non-crystalline Al2O3 on the (-201) plane of beta-phase Ga2O3, O atom (bonded to 3 Ga at 1.86 to 1.96 Å; 3.0 Å from the defect's centre; 3.1 Å into the β-Ga2O3 from the interface) at an O vacancy (charge 0; 3.1 Å into the β-Ga2O3 from the interface) in a stack by r²SCAN ΔSCF on HSE06 geometries (remark: atoms' shifts narrowly missed their lab check; one small model of the interface; the glass has partly ordered) -> core-level O 1s binding-energy shift (relative to the mean line inside the β-Ga2O3 without the defect) -0.28 eV
non-crystalline In-Zn oxide of metal composition In:Zn = 1:3, O atom (bonded to 2 In and 2 Zn; 3.48 Å from the defect) at an O vacancy (charge +2; the missing O was bonded to 2 In and 2 Zn; nearest metals In at 2.4 Å, In at 2.5 Å, Zn at 2.5 Å, Zn at 2.9 Å and Zn at 2.9 Å) by r2SCAN meta-GGA (remark: such values missed their lab check; a learned potential made the glass) -> quadrupole coupling C_Q of ¹⁷O 4.97 MHz, field-gradient asymmetry η 0.17
Re-substituted 2H-MoS2 (P63/mmc, 4.17% of Mo replaced, N_Re = 7.7×10²⁰ cm⁻³), bulk layered crystal, periodic array of neutral dopants, at the undoped r2SCAN+rVV10 lattice, no spin-orbit coupling by TASK on r²SCAN+rVV10 geometries (remark: not checked against measurements) -> Fermi level above the conduction band edge (undoped host with as many electrons in rigid bands) 0.035 eV, density of states at the Fermi level (undoped host with as many electrons in rigid bands) 1.1e+22 per eV per cm³
the reaction CuI* + H* → Cu* + HI* on Al/Cu-terminated η2-CuAl(001) (axes b < c < a) by r²SCAN+rVV10//rev-vdW-DF2 (remark: the same calculation in rev-vdW-DF2 missed its lab check; no saddle, and the path may rise further) -> energy of the proposed path's top above the separately adsorbed reactants 2.34 eV
amorphous In-Ga-Zn oxide (In:Ga:Zn = 1:2:1), interstitial H (charge 0; as H on metal; nearest metals Zn at 1.7 Å, Ga at 2.5 Å, Ga at 2.8 Å, Ga at 2.9 Å and In at 2.9 Å) by HSE06 hybrid DFT (remark: not checked against measurements; a learned potential made the glass) -> energy relative to the mean of the two neighbouring charge states (positive if this form is never stable, counting only the hydride at -1) 2.59 eV
amorphous SiO2 with a surface OH density of 4.1 nm⁻², reaction O-H* + O-SnI3* → (O)2SnI2* + HI (later ligand exchange; following O-H* + SnI4 → O-SnI3* + HI; the grafted Sn is bonded to one O of the surface), 1.45 nm² cell by RPBE//r²SCAN+rVV10 (remark: not checked against measurements; one patch of a glass that a learned potential made) -> reaction energy (to the separated products) 1.11 eV, reaction energy (to the adsorbed products, before desorption) 1.29 eV, desorption energy of the gaseous product -0.18 eV
Pd(111) with 3.8×10¹⁴ cm⁻² F adsorbed on the terrace, etch step *PdF + *F → PdF2(g) (the Pd is an adatom, and takes F from the terrace), 1.05 nm² cell by r²SCAN+rVV10 (remark: r2SCAN+rVV10's magnetism here may be an artefact; the saddle may be that of another motion) -> zero-point correction to the activation barrier -0.01 eV
1T-TiS2 monolayer, free-standing, with one top-side S point vacancy and one Ca atom by r²SCAN+rVV10 (remark: not checked against measurements) -> barrier to pass through the sheet from where it lands (from above) 2.17 eV, barrier to pass through the sheet from where it lands (from below) 2.69 eV
additional Ir atom in carbon-doped oxide (SiCOH) with one methyl per Si atom, mean over cells' lowest sites by r²SCAN+rVV10 on r²SCAN geometries (remark: not checked against measurements; the glass is a bond-switching model; inside a band) -> transition level above valence band (+2/+1) -0.55 eV
hexagonal lanthanum oxide (space group P-3m1, trigonal), defect pair of silicon at the lanthanum position and nitrogen at the oxygen position, charge -1, spin 1/2, on the O site with 4 La at a mean 2.39 Å, about C1 symmetry, nucleus: La with 7 O at 2.40 to 2.91 Å, 3.81 Å from the atom with the most spin by HSE06 hybrid DFT (remark: this charge is never the stable one; the cell is far too small for this state; the isotropic part lacks core polarization) -> principal ¹³⁹La hyperfine value (smallest in size) 22.0 MHz, principal ¹³⁹La hyperfine value (middle in size) 23.0 MHz, principal ¹³⁹La hyperfine value (largest in size) 53.6 MHz
reaction Rh(Cp)* → Rh(cyclo[CCHCHCHCH])* + H* on Rh(111) by harmonic transition-state theory on RPBE//rev-vdW-DF2 (remark: an adsorbate's ring lies on the surface, and has nearly left its metal) -> log10 of the backward rate constant in s⁻¹ (300 °C, per site at unit coverages) 6.9
non-crystalline Ga-Zn oxide of metal composition Ga:Zn = 1:2, O atom (bonded to 2 Ga and 1 Zn at 1.85 to 2.02 Å), defect-free, quenched sample 6 by HSE06 on r²SCAN geometries (remark: such values missed their lab check; a learned potential made the glass) -> quadrupole coupling C_Q of ¹⁷O 5.27 MHz